First-principles data

[PBEsol on HSE06 geometries] m-hafnium oxide, substitutional Lu impurity at the Hf site complexed with a substitutional C impurity at the O site, charge +2, spin 1/2, on the O site with 3 Hf at a mean 2.08 Å, about C1 symmetry, nucleus: Hf with 7 O at 2.08 to 2.20 Å, 2.91 Å from the atom with the most spin: net unpaired spin inside the atomic Voronoi polyhedron = 0.013 electrons
[HSE06] 4H-silicon carbide, interstitial Rh atom, 4H polytype, charge 0, spin 1/2, about C1 symmetry, nucleus: Rh with 4 C at 1.96 to 2.21 Å and 6 Si at 2.14 to 2.57 Å, part of the defect, 1.96 Å from the atom with the most spin: net unpaired spin inside the atomic Voronoi polyhedron = 0.264 electrons, l = 1 component of the spin population in the atom's PAW sphere = 0.007 electrons, d-orbital spin population in the atom's PAW sphere = 0.253 electrons, atomic f spin population ρf (PAW sphere) = 0.001 electrons
[PBEsol on HSE06 geometries] hafnon (hafnium silicate), Si-on-Hf antisite complexed with a substitutional F impurity at the O site, charge 0, spin 1/2, about C1 symmetry, nucleus: F with 1 Si at 1.62 Å and 1 Hf at 2.43 Å, part of the defect, 2.78 Å from the atom with the most spin: net unpaired spin inside the atomic Voronoi polyhedron = 0.039 electrons
[r2SCAN on HSE06 geometries] zincblende gallium phosphide (F-43m, #216), interstitial H atom complexed with a substitutional N impurity at the P site, charge 0, spin 1/2, about C3v symmetry, nucleus: P with 4 Ga at 2.35 to 2.36 Å, 5.81 Å from the atom with the most spin, mean of 3 alike: net unpaired spin inside the atomic Voronoi polyhedron = 0.020 electrons
[PBEsol on HSE06 geometries] baddeleyite (zirconia), substitutional Ta impurity at the Zr site complexed with a substitutional Al impurity at the Zr site, charge +1, spin 1/2, about C1 symmetry, nucleus: Al with 6 O at 1.85 to 2.07 Å, part of the defect, 2.07 Å from the atom with the most spin (remark: a lower, rearranged state exists): net unpaired spin inside the atomic Voronoi polyhedron = -0.007 electrons
[DD-PBE0 on HSE06 geometries] ordered Hf₀.₅Zr₀.₅O₂ (Pc, #7), interstitial H atom complexed with a substitutional La impurity at the Hf site, polar orthorhombic phase, Hf and Zr in alternate (001) planes, charge -1, spin 1/2, about C1 symmetry, nucleus: Zr with 7 O at 2.07 to 2.30 Å, with the most spin (remark: this charge is never the stable one): net unpaired spin inside the atomic Voronoi polyhedron = 0.307 electrons
[r2SCAN on HSE06 geometries] diamond cubic Si (Fd-3m), Au on Si's site next to Sb on Si's site, charge -1, spin 1/2, about Cs symmetry, nucleus: Si with 4 Si at 2.32 to 2.36 Å, 3.84 Å from the atom with the most spin, mean of 2 alike: net unpaired spin inside the atomic Voronoi polyhedron = 0.019 electrons